First-principles data

At the rev-vdW-DF2 level, SrAg2GaSi (1 0 0) (#107) (8.9 Å thick film) shows a work function of 3.77 eV.
At the MS1 level, Ta2NbC3 (#164) shows a density of states within about 0.2 eV of the Fermi level of 0.311 states/eV per atom.